First-principles data

With r²SCAN, we obtain for interstitial H in amorphous Ga-Zn oxide (Ga:Zn = 2:1) (charge +1, as a hydroxyl whose O is bonded to Zn at 2.03 Å, Ga at 2.09 Å, Zn at 2.09 Å, with the next O 2.04 Å from H) (remark: a learned potential made the glass; this method's wavenumbers just missed their lab check) a calculated harmonic O-H stretch frequency of 3615 cm-1, a R_O-H of 0.973 Å and a Bader net charge on hydrogen of 0.59 e. Calculations on the BHN(CH3)2 adsorbate on W(110) with r2SCAN+rVV10//rev-vdW-DF2 (remark: the same calculation in rev-vdW-DF2 missed its lab check) yield a reaction energy of formation from gaseous BH3, NH3, CH4 and H2 of -1.87 eV. With r2SCAN+rVV10//rev-vdW-DF2, we obtain for AlHBr2* → AlBr2* + H* on Al/Sc-terminated Al3Sc(111) (remark: the same calculation in rev-vdW-DF2 missed its lab check) a forward activation barrier from the adsorbed reactant of 0.07 eV and a transition-state energy relative to the gas-phase reactant of -1.92 eV. With RPBE//r2SCAN+rVV10, we obtain for the reaction O2 → O* + O* (dissociative adsorption) on Rh(111) clean surface (0.99 nm² surface cell) (remark: not checked against measurements; its electronic state is in doubt; r2SCAN+rVV10's magnetism here may be an artefact) a reactant adsorption energy (negative if bound) of -0.88 eV and a reaction energy ΔE, separated reactants → product of -3.36 eV. With r2SCAN+rVV10 on rescaled r2SCAN geometries, we obtain for O trapped at a vacancy of B in TiB2 (P6/mmm) (remark: not checked against measurements) a log₁₀(N_vac/N_host) for a trapped O fraction of 0.5 at T = 100 °C of -44.8, a log₁₀(N_vac/N_host) for a trapped O fraction of 0.5 at T = 400 °C of -25.1 and a log₁₀(N_vac/N_host) for a trapped O fraction of 0.5 at T = 800 °C of -16.1. Calculations on the reaction Ti(NH)Cl* → TiCl* + NH* on N/Ti-terminated TiN(100) with harmonic transition-state theory on optB88-vdW//rev-vdW-DF2 (remark: the same calculation in rev-vdW-DF2 missed its lab check on barriers; the saddle has no imaginary mode on a rigid slab) yield a log₁₀ of the forward rate constant k_f (s⁻¹) at 200 °C of -14.8, a log₁₀ of the forward rate constant k_f (s⁻¹) at 300 °C of -10.0, a log₁₀ of the forward rate constant k_f (s⁻¹) at 400 °C of -6.6 and a common logarithm of the rate constant of the back reaction in s⁻¹ per site, at 300 °C and unit coverages of 10.5. With HSE, we obtain for an interstitial H atom in a stack of amorphous Al2O3 between two W(110) electrodes, with 6.2 excess O atoms per nm² (1.2 Å from the outermost electrode layer at interface 1, areal density 8.8×10¹³ cm⁻²) (remark: one site in one model; unstable Bader basins) a Bader electron transfer from the defect to the electrode of -0.42 and a Q_Bader(H) of -0.45 e. Calculations on the splitting of Ga(OH)2(H2O)-OGa(OH)2(H2O) (model cluster for Ga2O3) at its Ga–O bond by aqueous HF with two etchant molecules taking part (reactants plus 3 explicit H2O, preformed etchant complex conc. 1 M, incoming group attaches to the metal first) with r2SCAN-D4/SMD//B3LYP-D4 (remark: this method missed its lab check; includes the metal's uptake of water; the metal may hold too few waters; forms with a further bridge, which can be much lower, were left out) yield a free energy of the pre-reaction complex with respect to the isolated reactants at 25 °C of -31.2 kJ/mol, a first transition-state free energy referenced to the reactants at infinite separation (gallium–fluorine bond formation, 25 °C) of -6.6 kJ/mol, a relative free energy ΔG of IM1 at 25 °C (bond still intact, new ligand other than water at the metal centre, separated reactants taken as zero) of -49.5 kJ/mol, a ΔG(separated reactants → transition state 2) for forming the Ga–F bond at 25 °C of -20.8 kJ/mol, a ΔG of the second intermediate vs. separated reactants (bond intact, new ligand other than H2O on the metal, 25 °C) of -74.3 kJ/mol and a Gibbs free energy of TS3 (Ga-O bond cleavage) relative to the separated reactants at 25 °C of -33.3 kJ/mol.